GGA-PBEsol run on hydroxylated α-cristobalite SiO2(101) (single silanols, 4.9 OH/nm²), band of the antisymmetric C-H stretch of CH3 bonded to N (the lower in wavenumber of 2 such; 7 modes per cell) at the reacting site after the step O-H* + Mo(NMe2)4 → O-Mo(NMe2)3* + HNMe2, simulation cell of 1.6 nm² (remark: the product may have lower forms) finished: average interatomic distance in the bonds that stretch = 1.109 Å